Calculated properties

| Compound | Symmetry | Case | Functional | Result |
|---|---|---|---|---|
| LuHCl | - | sheet | SG4 | electron work function 3.2 eV |
| LaNi₄Cu | P6̄m2, no. 187 | Ag replacing Cu, sublattice concentration 1/6 | DFT-PBEsol | DOS within ~0.4 eV of EF 1.005 states/eV per atom; spin polarization near EF -14.66 %; largest atomic spin magnetic moment 0.170 Bohr magnetons |
| B₃NPAs | Cm, no. 8 | (010) slab, film 5.9 angstroms in thickness | r2SCAN+D4 | ionization potential 5.8 eV |
| Ba₂GeBi₂ | C2/m, no. 12 | (010) slab, film 9.2 angstroms in thickness | DFT-HSE06 | electron affinity χ 3.1 eV |
| SrSbAsO₆ | P312, no. 149 | (112̄0) slab, film 5.1 angstroms in thickness | DFT-HSE06 | calculated energy gap 4.6 eV |
| MnRhNiGa | F-43m | (110) surface, 4.2 Å film | DFT-HSE06 | DOS within ~0.2 eV of EF 0.316 states/eV per atom; spin polarization near EF 12.88 %; largest atomic spin magnetic moment 4.359 Bohr magnetons |
| Ag₂₆Ge | Fm3̄m, no. 225 | - | DFT-HSE06 | DOS within ~0.4 eV of EF 0.239 states/eV per atom |
| LaYCo₂ | Amm2, no. 38 | (010) slab, film 4.0 angstroms in thickness | DFT-r2SCAN | magnetization M 0.5 μB/atom |
| Mo₂WPt₆Cu₂Ni | Amm2, no. 38 | - | DFT-r2SCAN | ρ_calc 16.84 g/cm³; mean nearest-neighbour (NN) spacing 2.675 Å; cell length a 7.502 Å; b 3.896 Å; c lattice constant 11.69 Å; average distance from Cu to its 12 nearest neighbors 2.697 Å |
| NaLiPb₂S₃ | Cm, no. 8 | - | DFT-HSE06 | average distance from Na to its 4 nearest neighbors 2.696 Å; average distance from Li to its 4 nearest neighbors 2.551 Å |
| BaSrMg4Ti4O14 | Cm | - | DFT-PBEsol | mixing energy relative to SrMg₂Ti₂O₇ and BaMg₂Ti₂O₇ in the Cm structure 0.881 meV per atom |
| Y₄Au₅In | P4/mmm, no. 123 | (110) slab, film 5.0 angstroms in thickness | HSE03 | calculated energy gap 0.0 eV |
| Si4CGe3 | P3m1 | (11-20) surface, 9.2 Å film | DFT-r2SCAN | mean nearest-neighbour (NN) spacing 2.186 Å; film thickness (nucleus to nucleus) 8.562 Å; shortest nearest-neighbor distance 1.781 Å |
| Hf₃ZrIr₄Sb₄ | P4̄2m, no. 111 | - | PET-OMat-S (machine-learned potential) | heat of formation -0.7 eV/atom |
| K₃Na₃Nb₈P₅O₃₅ | R32, no. 155 | Cl replacing O (site 6 of 7), sublattice concentration 1/35 | TM | DOS within ~0.4 eV of EF 0.166 states/eV per atom |
| Y₄PoTe₃ | Pm3̄m, no. 221 | - | rev-vdW-DF2 | V/N 30 Å^3/atom |